Calculated properties

| Formula | Symmetry | System | experiment | Theory | Remark | Surface formation energy [J/m2] |
|---|---|---|---|---|---|---|
| InSn2As | Pmmn | (110) surface | - | r2SCAN+rVV10 | - | 0.74 |
| KCoAs | P4/nmm | (001) surface, no spin | - | r2SCAN+rVV10 | - | 0.22 |
| Nb2PbBa5S10 | Fmm2 | (001) slab | - | r²SCAN | - | 0.41 |
| Cs2MgTe2 | P-4m2 | (111) surface | - | r2SCAN+rVV10 | - | 0.25 |
| PbPt2RaFr3Sb3 | Pm | (100) slab | - | r2SCAN+rVV10 | - | 0.27 |
| Fe2MnF8 | Cmmm | (110) slab | - | r2SCAN+U | - | 0.42 |
| MoBeN2 | P63mc | (10-10) slab | - | r²SCAN | - | 2.39 |
| MnCs2Te2 | Ibam | (110) slab | - | r2SCAN+rVV10 | - | 0.22 |
| NbWB2 | I41md | (107) surface | - | r²SCAN | - | 3.28 |
| WAlBaNaO6 | P4/nmm | (211) slab | - | r²SCAN | - | 1.06 |
| Ni4Pd3Cu | P4/mmm | (102) surface | - | r²SCAN | - | 1.85 |
| ZnAu | P31m | (10-10) slab | - | r²SCAN | - | 0.94 |
| TcNi2B2 | C2/m | (20-1) surface, no spin | - | r²SCAN | - | 2.45 |
| TlRb2CsAt4 | Pmm2 | (110) slab | - | r2SCAN+rVV10 | perhaps lowered by a distortion | 0.17 |
| Sc2Sr3O6 | Cmce | (111) slab | - | r²SCAN | - | 0.86 |
| GaGe14Sb | F-43m | (100) slab | - | r²SCAN | - | 0.96 |
| Na2MgIn7 | P-4m2 | (112) surface | - | r²SCAN | - | 0.51 |
| AlGa4Cu3V12N4 | P1 | (111) slab | - | r²SCAN | - | 2.55 |
| Cs2Cu2TiTe4 | C222 | (001) surface | - | r²SCAN | - | 0.29 |
| C30H10O2N10S12 | P-1 | (001) surface | - | r2SCAN+rVV10 | - | 0.15 |
| Fe6LiGe4 | R-3m | (01-12) slab | - | r²SCAN | - | 1.34 |
| 4H-Ge | - | (20-21) slab | Ge (Fd-3m): surface energy = 1.06 J/m² ({111} implied) | r²SCAN | - | 1.13 |
| RhYSb | P-62m | (10-11) slab | - | r²SCAN | - | 1.13 |
| Be5B12 | R3m | (10-11) slab | - | r²SCAN | perhaps lowered by a distortion | 1.72 |